Crystal	System	Theory	Result
pre-reaction complex of the gas-phase protonolysis WOCl4 + CH3C(O)OH → WO(CH3C(O)O)Cl3 + HCl	singlet	ωB97X-D3(BJ)	H–Cl distance (bond formed in the reaction) 2.14 Å; Mayer bond order of the new H–Cl bond made by the reaction 0.12
activated complex in the gas-phase protolytic reaction between SiH2Cl2 and CH3CH2OH that yields SiH2ClOCH2CH3 and HCl	singlet path	ωB97X-D3(BJ)	r(H–Cl) for the bond being formed 1.72 Å; forming-bond H-Cl Mayer BO 0.38
intermediate species formed as Nb(OH)3Cl2 and H2O undergo gas-phase protonolysis to Nb(OH)4Cl and HCl	singlet, whose only reacting bonds are the old H-O and the new Nb-O	ωB97X-D3(BJ)	H–Cl distance (bond formed in the reaction) 1.91 Å; Mayer bond order of the new H–Cl bond made by the reaction 0.27
activated complex in the gas-phase protolytic reaction between SnCl2 and HBr that yields SnBrCl and HCl	singlet path	ωB97X-D3(BJ)	r(H–Cl) for the bond being formed 1.65 Å; forming-bond H-Cl Mayer BO 0.37